With DFT (PBEsol), we obtain for the band of the antisymmetric deformation of CH3 bonded to C (mixed with the scissor of CH2 bonded to C and N; 2 modes per cell) at the reacting site before the step O-Hf(NEtMe)(OH)2* + H2O → O-Hf(OH)3* + HNEtMe (earlier: Hf(NEtMe)4 binds at O-H and loses NEtMe as HNEtMe, then H2O replaces the grafted group's NEtMe with OH, releasing HNEtMe (twice)) on α-cristobalite SiO2(101) with 4.9 single silanols per nm² (1.6 nm² cell) (remark: not checked against measurements; rough, from few k-points) an integrated IR absorption intensity per cell, summed over both in-plane polarisations of 7.9 km/mol.
Calculations on the band of the bend of H bonded to two Si (mixed with the bend of SiH bonded to two Si; the higher in wavenumber of 2 such; one mode per cell) at the reacting site after the step H* + H* → H2(g) (with both atoms from the first of two neighbouring top atoms that aren't dimerised (SiH-H and SiH-H); each site atom also has an outer H) on H/Si(001)-(2×1) (simulation cell of 2.4 nm²) with rev-vdW-DF2 (remark: not checked against measurements; the product may have lower forms) yield an infrared band strength per cell for out-of-plane polarisation of 0.9 km/mol.